Calculated properties

Compound  Symmetry  Case  Functional  Remark  Result
ZrPtPdIn(1 1 0)  F-43m, #216  thickness t = 6.9 Å  HSE12+SOC  -  density of states within about 0.2 eV of the Fermi level 0.324 states/eV per atom
Y6AlTe2  P-62m  (10-10) surface, 21.3 Å film  DFT (LDA)  -  density of states within about 0.2 eV of the Fermi level 1.358 states/eV per atom
ScV2(1 1 0)  I4/mmm, #139  thickness t = 11.2 Å  DFT (r2SCAN)  -  density of states within about 0.2 eV of the Fermi level 1.072 states/eV per atom
Mn2Co3Al(0 1 0)  Cmmm, #65  thickness t = 11.9 Å  hybrid DFT (HSE06)  -  density of states within about 0.2 eV of the Fermi level 0.403 states/eV per atom; spin polarisation near the Fermi level -23.51 %; largest spin moment on one atom 3.911 μB
MgTi2Ga2(1 0 0)  P4/mbm, #127  thickness t = 3.5 Å  DFT-PBEsol  -  density of states within about 0.2 eV of the Fermi level 1.706 states/eV per atom
ruthenium dioxide(0 0 1)  C2/m, #12  thickness t = 10.8 Å  HSE03  -  density of states within about 0.2 eV of the Fermi level 0.339 states/eV per atom
TiNb2Ge6(0 0 1)  C222, #21  thickness t = 13.5 Å  hybrid DFT (HSE06)  -  density of states within about 0.2 eV of the Fermi level 0.538 states/eV per atom
Co4Pd  P-3m1  (10-10) surface, 8.8 Å film  DFT-PBEsol  -  density of states within about 0.2 eV of the Fermi level 1.001 states/eV per atom; spin polarisation near the Fermi level -70.01 %; largest spin moment on one atom 1.899 μB
NiCu5Al6(0 1 0)  Cmmm, #65  thickness t = 12.3 Å  DFT-PBEsol  -  density of states within about 0.2 eV of the Fermi level 0.250 states/eV per atom
BaMg2PtAu(1 0 0)  I4mm, #107  thickness t = 8.7 Å  DFT (r2SCAN)  -  density of states within about 0.2 eV of the Fermi level 0.401 states/eV per atom
Ti2Ag(1 0 1)  I4/mmm, #139  thickness t = 5.6 Å  DFT (LDA)  -  density of states within about 0.2 eV of the Fermi level 1.544 states/eV per atom
Au2AgAl(1 1 0)  P4/mmm, #123  thickness t = 6.6 Å  LDA (VWN)  doubtful  density of states within about 0.2 eV of the Fermi level 0.284 states/eV per atom
Ta2Co6B  Fm-3m, #225  -  PBEsol+SOC  -  density of states within about 0.2 eV of the Fermi level 0.668 states/eV per atom; largest spin moment on one atom 0.159 μB; largest orbital moment on one atom, in size 0.006 μB
XA-type Fe2CoSi(1 1 0)  -  thickness t = 5.9 Å  optB88-vdW  -  density of states within about 0.2 eV of the Fermi level 0.797 states/eV per atom; spin polarisation near the Fermi level -25.63 %; largest spin moment on one atom 2.649 μB
Ba2MgAu6Si(11-20)  R-3m, #166  thickness t = 6.7 Å  DFT-PBEsol  doubtful  density of states within about 0.2 eV of the Fermi level 0.287 states/eV per atom
Sc2Ru3Al  Cmmm, #65  -  DFT (LDA)  -  density of states within about 0.2 eV of the Fermi level 0.877 states/eV per atom
C40 tantalum disilicide  P6422, #181  -  HSEsol  -  density of states within about 0.2 eV of the Fermi level 0.263 states/eV per atom
HfSeTe  P-3m1, #164  -  DFT (LDA)  -  density of states within about 0.2 eV of the Fermi level 0.199 states/eV per atom
Ba6PN2(0 1 0)  C2/m, #12  thickness t = 4.1 Å  TM  -  density of states within about 0.2 eV of the Fermi level 0.531 states/eV per atom
α-zirconium monosilicide(1 1 0)  Pnma, #62  thickness t = 8.3 Å  HSE03  -  density of states within about 0.2 eV of the Fermi level 0.401 states/eV per atom
NiSnSb2  P3m1  -  mBEEF  -  density of states within about 0.2 eV of the Fermi level 0.497 states/eV per atom; mean Fermi velocity 6.139 10⁵ m/s
PdNiIn2Bi(11-20)  P3m1, #156  thickness t = 4.5 Å  hybrid DFT (HSE06)  -  density of states within about 0.2 eV of the Fermi level 0.511 states/eV per atom
MnCoSe2  P-4m2, #115  two-dimensional crystal, 2-layer  r2SCAN+rVV10  -  density of states within about 0.2 eV of the Fermi level 0.621 states/eV per atom; spin polarisation near the Fermi level 26.45 %; largest spin moment on one atom 3.734 μB
WRu5Al4  P4/mmm, #123  -  DFT (LDA)  -  density of states within about 0.2 eV of the Fermi level 0.741 states/eV per atom
ScAuGa  P63/mmc  (11-20) surface, 8.8 Å film  DFT-PBEsol  -  density of states within about 0.2 eV of the Fermi level 0.731 states/eV per atom
Ta3Ru4Al(11-20)  R-3m, #166  thickness t = 10.9 Å  DFT-PBEsol  -  density of states within about 0.2 eV of the Fermi level 0.556 states/eV per atom
Fe3CoPt4(1 1 0)  P4/mmm, #123  thickness t = 5.7 Å  DFT-PBEsol  -  density of states within about 0.2 eV of the Fermi level 1.159 states/eV per atom; spin polarisation near the Fermi level -50.86 %; largest spin moment on one atom 3.184 μB
TaWGe2Si2  P4/mmm  (110) surface, 6.9 Å film  DFT (r2SCAN)  -  density of states within about 0.2 eV of the Fermi level 0.719 states/eV per atom
YbSn3  -  (111) film, about 11 Å thick, with Ge for the outermost Sn  MVS  -  density of states within about 0.2 eV of the Fermi level 0.424 states/eV per atom
Hf2WSi2(1 0 0)  P4/mbm, #127  thickness t = 6.6 Å  r2SCAN+SOC  -  density of states within about 0.2 eV of the Fermi level 0.823 states/eV per atom
Au5Ag  Cmmm, #65  -  r2SCAN+D3(BJ)  -  density of states within about 0.2 eV of the Fermi level 0.275 states/eV per atom
Hf4AuGaN2(11-20)  P-6m2, #187  thickness t = 8.0 Å  vdW-DF2  doubtful: the k-mesh, or the interpolation on it, may be too coarse  density of states within about 0.2 eV of the Fermi level 0.642 states/eV per atom